Simulation summary

- rhombohedral SnNiTe$_2$ (space group R$\bar{3}$m): GGA-PBEsol computed energy gap 0.00 eV
- monoclinic NaK$_3$SiCN$_4$ (space group Cm): DD-r²SCANH computed energy gap 3.77 eV